Calculated properties

NaMnGe2O6 (space group #15), element: Na
functional: r²SCAN+U
calculated electronic band gap of the fully Na-deintercalated structure: 2.06 eV

cubic NaMn7O12
functional: r²SCAN
calculated electronic band gap of the fully Na-deintercalated structure: 0.00 eV